Computed values

When the gas-phase dissociative electron attachment e⁻ + Al(nPr)Cl2 → Al(nPr)Cl + Cl⁻ is calculated with PBE0-D3(BJ)//ωB97X-D3(BJ) (remark: not checked against measurements), the thermodynamic threshold (T = 0 K) is 1.44 eV.